Simulation summary

PET-OMat-S (machine-learned potential) run on γ-Si3N4 (space group Fd-3m), +0.5% biaxial strain in the (001) plane finished: strain energy = 0.750 meV per atom, half-trace of the in-plane stress tensor (compression negative) = 2.819 GPa
MACE-MPA-0 (machine-learned potential) run on PtNi3GeSi3 (space group Pm), -1% uniaxial strain along [100] finished: strain energy = 0.579 meV per atom, longitudinal stress in uniaxial tension (+) or compression (−) = -1.401 GPa
PBE run on rhombohedral double perovskite Ba2BiTaO6, +1% biaxial strain in the (0001) plane finished: strain energy = 2.004 meV per atom, half-trace of the in-plane stress tensor (compression negative) = 2.150 GPa
r2SCAN run on SiGe (space group Pmna), -3% biaxial strain in the (001) plane finished: strain energy = 21.30 meV per atom, half-trace of the in-plane stress tensor (compression negative) = -5.452 GPa
PET-MAD-S 1.6 (machine-learned potential) run on LiCrRu2 (space group Fm-3m), +1% biaxial strain in the (001) plane finished: strain energy = 2.971 meV per atom, half-trace of the in-plane stress tensor (compression negative) = 3.951 GPa
PET-OMAD-S+D3(BJ) (machine-learned potential) run on InN (indium mononitride) (space group F-43m), -3% biaxial strain in the (001) plane finished: strain energy = 12.13 meV per atom, half-trace of the in-plane stress tensor (compression negative) = -4.327 GPa
PBEsol run on Fe5Co3 (space group C2/m), +2.4% biaxial strain in the (001) plane, other dimensions held (remark: doubtful) finished: strain energy = 18.61 meV per atom
GFN1-xTB (tight binding) run on GeSi2 (space group I-4m2), -1% biaxial strain in the (001) plane finished: strain energy = 1.771 meV per atom, half-trace of the in-plane stress tensor (compression negative) = -1.269 GPa
RPBE run on ordered Sn0.5Ge0.5O2 (space group Cmmm), +0.75% shear strain between [100] and [001] finished: strain energy = 0.259 meV per atom, shearing stress = 0.972 GPa
r2SCAN run on PbNb2O6 (lead niobate) (space group R3), +0.5% biaxial strain in the (0001) plane finished: strain energy = 0.212 meV per atom, half-trace of the in-plane stress tensor (compression negative) = 0.936 GPa
CHGNet 0.3.0 (machine-learned potential) run on TlSe-type thallium indium telluride (space group I4/mcm), +2% biaxial strain in the (110) plane, other dimensions held finished: strain energy = 1.733 meV per atom, half-trace of the in-plane stress tensor (compression negative) = 0.381 GPa
PET-OMat-S (machine-learned potential) run on Rb4PtPdF12 (space group R-3m), -0.8% biaxial strain in the (0001) plane finished: strain energy = 0.198 meV per atom, half-trace of the in-plane stress tensor (compression negative) = -0.214 GPa
Stillinger-Weber (force field) run on cubic zinc monosulfide, +1% biaxial strain in the (001) plane finished: strain energy = 1.014 meV per atom, half-trace of the in-plane stress tensor (compression negative) = 0.813 GPa
PBEsol run on WMoO6 (space group P4cc), -0.5% biaxial strain in the (100) plane finished: strain energy = 0.348 meV per atom, half-trace of the in-plane stress tensor (compression negative) = -0.857 GPa
PBE run on MgZnIn4O8 (space group F-43m), -3% biaxial strain in the (001) plane, other dimensions held finished: strain energy = 24.57 meV per atom, half-trace of the in-plane stress tensor (compression negative) = -10.17 GPa
PBEsol run on In2GeSiO7 (space group Cm), +2% uniaxial strain along [010], other dimensions held finished: strain energy = 2.545 meV per atom, longitudinal stress in uniaxial tension (+) or compression (−) = 3.710 GPa
MACE-MPA-0 (machine-learned potential) run on SnSSe (space group Cc), -1.6% uniaxial strain along [010] finished: strain energy = 0.269 meV per atom, longitudinal stress in uniaxial tension (+) or compression (−) = -0.182 GPa
PET-MAD-S 1.6 (machine-learned potential) run on W3Ge2Si4 (space group Fmm2), -1.6% biaxial strain in the (010) plane finished: strain energy = 12.12 meV per atom, half-trace of the in-plane stress tensor (compression negative) = -8.982 GPa
MACE-MPA-0 (machine-learned potential) run on Ta2VC3 (space group P-3m1), -2.4% uniaxial strain along [0001], other dimensions held finished: strain energy = 10.69 meV per atom, longitudinal stress in uniaxial tension (+) or compression (−) = -13.86 GPa
CHGNet 0.3.0 (machine-learned potential) run on half-Heusler TiPtSn (space group F-43m), -1.5% biaxial strain in the (001) plane finished: strain energy = 1.090 meV per atom, half-trace of the in-plane stress tensor (compression negative) = -0.672 GPa
non-SCC DFTB (tight binding) run on SiO2 (silicon(IV) oxide) (space group Ima2), +0.5% biaxial strain in the (001) plane finished: strain energy = 0.355 meV per atom, half-trace of the in-plane stress tensor (compression negative) = 0.682 GPa
LDA run on InTaS2Se2 (space group Pm), -0.5% biaxial strain in the (100) plane finished: strain energy = -0.007 meV per atom, half-trace of the in-plane stress tensor (compression negative) = 0.167 GPa
PBE+D3(BJ) run on inverse perovskite Ba3PbO (space group Pm-3m), -1.6% biaxial strain in the (001) plane finished: strain energy = 4.664 meV per atom, half-trace of the in-plane stress tensor (compression negative) = -1.417 GPa
PBE+D3 run on K2NaAlF6 (dipotassium sodium aluminum hexafluoride) (space group Fm-3m), +3% biaxial strain in the (110) plane finished: strain energy = 5.610 meV per atom, half-trace of the in-plane stress tensor (compression negative) = 2.377 GPa
PBEsol run on LaRu3Si2 (space group P6/mmm), +3% biaxial strain in the (0001) plane (remark: doubtful) finished: strain energy = 7.638 meV per atom, half-trace of the in-plane stress tensor (compression negative) = 2.064 GPa
Stillinger-Weber (force field) run on HgZn3S3Te (space group Cm), +0.75% uniaxial strain along [001] finished: strain energy = 0.327 meV per atom, longitudinal stress in uniaxial tension (+) or compression (−) = 0.605 GPa
PET-OMat-S (machine-learned potential) run on Bi2RuFeO6 (space group R3), -0.5% biaxial strain in the (0001) plane finished: strain energy = 0.457 meV per atom, half-trace of the in-plane stress tensor (compression negative) = -1.117 GPa
EAM (force field) run on CoAg2Cu (space group P-6m2), +1% biaxial strain in the (0001) plane finished: strain energy = 1.995 meV per atom, half-trace of the in-plane stress tensor (compression negative) = 2.145 GPa
GFN1-xTB (tight binding) run on Ti2CN (space group R-3m), +4.5% uniaxial strain along [1-100] finished: strain energy = 18.25 meV per atom, longitudinal stress in uniaxial tension (+) or compression (−) = 12.79 GPa
SevenNet-l3i5 (machine-learned potential) run on ordered Ge0.25Si0.75 (space group Cm), +1% uniaxial strain along [100] finished: strain energy = 0.767 meV per atom, longitudinal stress in uniaxial tension (+) or compression (−) = 1.157 GPa
MACE-MPA-0 (machine-learned potential) run on Nb2TiVSi4 (space group Pmm2), -1.2% uniaxial strain along [100] (remark: doubtful: it relaxed to a cell whose proportions differ from the given one's by over 8%) finished: strain energy = 0.371 meV per atom, longitudinal stress in uniaxial tension (+) or compression (−) = -0.706 GPa
MACE-MPA-0 (machine-learned potential) run on MgCd2S2Se (space group P3m1), -0.8% biaxial strain in the (11-20) plane finished: strain energy = 0.763 meV per atom, half-trace of the in-plane stress tensor (compression negative) = -0.575 GPa